ZnTe (zinc telluride) (F-43m), substitutional lead on the zinc site by r2SCAN+rVV10 → Q_Bader(Pb), q = +2 0.65 e, Q_Bader(Pb), q = +1 0.65 e, Q_Bader(Pb), q = 0 0.66 e
Ir(111)-supported In6 cluster, no chemical reaction with the support by RPBE (remark: the same calculation in r2SCAN+rVV10 missed its lab check; a larger cell may hold a lower, longer shape) → heaped or upright form energy, taken relative to the flat-lying form 0.69 eV